DFT results

Crystal; Symmetry; System; measured; Theory; Remark; Result
α-As2Te3; C2/m; interstitial Pt; -; DD-RSH-CAM; "a lower state may be missing; spin-orbit coupling matters here, and is left out; less sure for a partly filled d or f shell; a charge may not be stable; this method missed its lab check"; "(2+/3+) triple donor level above the valence band 0.05 eV; (2+/3+) triple donor level below the conduction band 0.55 eV; (+/2+) double donor level above the valence band 0.10 eV; (+/2+) double donor level below the conduction band 0.50 eV; (0/+) donor level above the valence band 0.14 eV; (0/+) donor level below the conduction band 0.47 eV"
cubic zinc(II) sulfide; -; bismuth replacing zinc; -; DD-RSH-CAM; spin-orbit coupling matters here, and is left out; "(0/+) donor level above the valence band 2.86 eV; (0/+) donor level below the conduction band 1.24 eV; (-/0) acceptor level above the valence band 3.49 eV; (-/0) acceptor level below the conduction band 0.61 eV"
α-aluminium oxide; -; magnesium–carbon complex (Mg_Al–C_O), in its lowest form at each charge; -; HSE06; not checked against measurements; "(-/0) acceptor level above the valence band 3.38 eV; ∂(ε(0/-1) − E_VBM)/∂P 4 meV/GPa; pressure coefficient of the depth of the (0/-1) charge transition level below the conduction band edge 47 meV/GPa"
diamond cubic Si; Fd-3m; Ti on Si's site; Si (Fd-3m): defect level above the valence band = 0.26 eV (for Ti, acceptor), defect level below the conduction band = 0.09 eV (single crystal, for Ti, acceptor, -/0, DLTS); DD-RSH-CAM; "less sure for a partly filled d or f shell; this method missed its lab check"; "(-/0) acceptor level above the valence band 0.88 eV; (-/0) acceptor level below the conduction band 0.20 eV"